LaScAl2O6 (No. 164) / PBE / formation energy -3.1 eV per atom
Sr2Cu5Cd5 (P-6m2) / SevenNet-l3i5 (machine-learned potential) / elastic constant C44 18.64 GPa
Sn3PtSe8 (C2/m), -1% biaxial strain in the (001) plane / rev-vdW-DF2 / electron effective mass 0.31 electron masses
Hg2SSe (No. 1) / PBEsol / lattice constant a 4.251 Å / lattice constant b 7.375 Å / lattice constant c 8.145 Å / density 7.807 g/cm³ / mean distance to the nearest neighbour 2.580 Å
CoNi3Ge2Si2 (No. 6), (001) plane strained biaxially by +0.5% / PBEsol / density of states within about 0.2 eV of the Fermi level 0.284 states/eV per atom / energy relative to the unstrained cell 0.551 meV/atom / mean in-plane stress, positive in tension 1.427 GPa
Ni4GeSi (No. 187) / PBE / formation energy -0.4 eV per atom
HgZnS2 (R3m), +3% biaxial strain in the (0001) plane, other dimensions held / LDA / lowest optical phonon at the zone centre (negative if imaginary) 41.99 cm⁻¹
V2Ti2S7Se (No. 156) / PBE+D3(BJ) / volume 17 Å³ per atom